formula, symmetry, system, method, result
monoclinic tin titanium niobium sulfide SnTiNb2S8, "C2, #5", "Sn-site Ag, site fraction 1/4", r²SCAN+D3(BJ), density of states within about 0.4 eV of the Fermi level 0.326 states/eV per atom
VRh3, Pm-3m, "Ag substituting for Rh, 1 in 24", rev-vdW-DF2, density of states within about 0.4 eV of the Fermi level 0.805 states/eV per atom
V2MoCr, P4/mmm, -, DFT-PBEsol, density of states within about 0.4 eV of the Fermi level 0.878 states/eV per atom
orthorhombic nickel boride NiB, "Cmcm, #63", "B-site C, doped with 8.33% carbon", MS1, density of states within about 0.4 eV of the Fermi level 0.327 states/eV per atom
tetragonal lanthanum palladium germanide La2Pd5Ge2, "P4/mmm, #123", "neutral Pd vacancy (12-fold site), supercell of 36 atoms", DFT-PBEsol, density of states within about 0.4 eV of the Fermi level 0.470 states/eV per atom
monoclinic Hf6ZrC3N4, "C2/m, #12", -, DFT-HSE06, density of states within about 0.4 eV of the Fermi level 0.166 states/eV per atom
BaMg2AuAg, I4mm, "Y substituting for Ba, 1 in 5", rev-vdW-DF2, density of states within about 0.4 eV of the Fermi level 0.517 states/eV per atom
hexagonal barium silicide BaSi2, "P6/mmm, #191", -, DFT-r2SCAN, density of states within about 0.4 eV of the Fermi level 0.503 states/eV per atom
alpha-Ti, "P63/mmc, #194", -, DFT (LDA), density of states within about 0.4 eV of the Fermi level 1.399 states/eV per atom
cubic ordered Mg0.5Zn0.5La, "Fm-3m, #225", -, DFT-HSE06, density of states within about 0.4 eV of the Fermi level 0.787 states/eV per atom
cubic Y-Sc-Rh-Ni compound YScRhNi, "F-43m, #216", -, HSE12s, density of states within about 0.4 eV of the Fermi level 0.496 states/eV per atom
LaYRu4, F-43m, "Mn substituting for Ru, 1 in 16", DFT-HSE06, density of states within about 0.4 eV of the Fermi level 0.642 states/eV per atom; spin polarisation near the Fermi level -11.98 %; largest spin moment on one atom 4.013 μB